DFT results

Q: What does transition-state theory on ωB97M-V//r2SCAN+rVV10 give for the reaction O-[C2H6ClSi]* + Hf(NMe2)4 → O-Hf(NMe2)3* + [C2H6ClSi]NMe2 (Hf(NMe2)4 = tetrakis(dimethylamido)hafnium) at a full inhibitor layer of dichlorodimethylsilane (bound by SiMe2Cl2 + H* → SiC2H6Cl* + HCl; 2.8 per nm²) on amorphous SiO2 with 4.1 OH per nm² (1.45 nm² cell, gas at 10 Pa) (remark: not checked against measurements; an unconfirmed saddle; one patch of a glass that a learned potential made; the slab has a lower form; with estimated vibrations)?
A: The log10 k_fwd (k_fwd in s⁻¹, adsorbed reactant) at 250 °C is -14.5.

Task: estimate the HSE06 result for polar orthorhombic (Pca21) HfO2 with Yb on 18.8% of the cation sites and compensating vacancies on 4.69% of the O sites (zero pressure, one Hf26Yb6O61 SQS) (remark: not checked against measurements; the polar phase is strongly distorted; a more distorted form of the stress-free polar phase is lower; 4f levels left out).
Answer: theoretical bandgap energy (counting any defect levels) 5.6 eV

Q: What does HSE06 ΔSCF on r2SCAN geometries give for a Ga atom (neighbours O at 1.79, 1.82, 1.82 and 1.92 Å; nearest metal Zn at 2.94 Å; 2.55 Å from the defect) at interstitial H (charge +1; as a hydroxyl; nearest metals Ga at 2.6 Å, In at 2.8 Å, Ga at 2.9 Å, Zn at 3.0 Å and Zn at 3.4 Å) in low-density amorphous InGaZnO4 (4.75 g/cm³) (remark: not checked against measurements; a learned potential made the glass; without the cell's charged background, about 0.2 eV higher per unit of positive charge)?
A: The Ga 2p core-level binding energy shift relative to the Ga average in the defect-free film is 0.54 eV.

Task: estimate the r2SCAN with half a core hole result for a hydroxyl's O at interstitial H (charge +1) in a-In–Ga–Zn–O with cation ratio In:Ga:Zn = 2:1:1 (remark: such values missed their lab check; a learned potential made the glass; some sites aren't minima in HSE06; some sites include a lasting rearrangement of the glass).
Answer: centroid energy Ec of the O K-edge X-ray absorption spectrum (integration window 528–548 eV, 1 eV broadening, measured ZnO peak as energy calibrant, largest value for 16 sites) 540.95 eV, dispersion (1 s.d.) of oxygen K-edge X-ray absorption centroids across 16 sites 0.37 eV, E_onset(defect) − E_onset(defect-free) for the O K edge of the same atom, averaged over 16 sites 2.06 eV, shift of the O K-edge absorption threshold with respect to the same atom in the absence of the defect, minimum across 16 sites 1.53 eV, maximum signed shift among 16 sites of the O K-edge NEXAFS onset from that of the same atom in the defect-free cell 2.71 eV and 1σ width of the distribution of O K-edge absorption onset shifts over 16 sites 0.35 eV